Compound & Space group & Method & Remark & Highest Γ-point phonon frequency [1/cm] \\
\hline
HgGeSe & P21/m & PET-OMat-S (machine-learned potential) & doubtful: it relaxed to a cell whose proportions differ from the given one's by over 8%; without LO-TO splitting & 188 \\